Calculated properties

OsAl in Pm-3m, Ta on Os's site
functional: r²SCAN
remark: not checked against measurements
solution energy (against bulk Ta and bulk Os): 0.37 eV

cubic WN in Pm3̄m, S at a vacancy trap on the N sublattice, S neighboring 4 W and 8 N, vacancy creation included, reference states: S₂(g) for added S, elemental nitrogen for removed N
functional: RPBE on rescaled r²SCAN geometries
remark: not checked against measurements
solution energy (without zero-point energy): 1.72 eV
solution energy (with zero-point energy from r2SCAN): 1.77 eV

amorphous-phase As₂Se₃, one H2 molecule, most favorable site in one cell, center to nearest glass atom 2.9 Å before insertion, shortest contact after insertion 2.87 Å for H–Se
functional: rev-vdW-DF2 on r²SCAN+rVV10 geometries
remark: not checked against measurements; a learned potential made the glass
solution energy (from the free gas, negative if bound): -0.04 eV

RhAl in Pm-3m, Mg on Rh's site, rich limits set by the pure elements or spontaneous vacancies, ignoring other compounds
functional: optB86b-vdW on r²SCAN geometries
remark: not checked against measurements
solution energy (Rh-rich, Mg from bulk Mg): 2.65 eV
solution energy (Al-rich, Mg from bulk Mg): 0.92 eV

interstitial Ti in a-SiCN:H with 39 at.% H, charge 0 e, most stable site in each amorphous cell, cell-averaged
functional: r²SCAN+rVV10 on r²SCAN geometries
remark: not checked against measurements; the glass is a bond-switching model
solution energy (against bulk Ti): 0.41 eV
solution energy (against a free Ti atom): -4.47 eV

Ti5Si3 in P63/mcm, Ca on Si's site, rich limits set by the pure elements or spontaneous vacancies, ignoring other compounds
functional: optB86b-vdW on r²SCAN geometries
remark: not checked against measurements
solution energy (Ti-rich, Ca from bulk Ca): 3.72 eV
solution energy (Si-rich, Ca from bulk Ca): 5.79 eV

ZrC in Fm-3m, Hf on Zr's site, rich limits set by the pure elements or spontaneous vacancies, ignoring other compounds
functional: RPBE on r²SCAN geometries
remark: not checked against measurements
solution energy (Zr-rich, Hf from bulk Hf): -1.06 eV
solution energy (C-rich, Hf from bulk Hf): -1.93 eV

IrSi in Pnma, Os on Si's site, rich limits set by the pure elements or spontaneous vacancies, ignoring other compounds
functional: PBEsol on r²SCAN geometries
remark: not checked against measurements
solution energy (Ir-rich, Os from bulk Os): 2.71 eV
solution energy (Si-rich, Os from bulk Os): 4.17 eV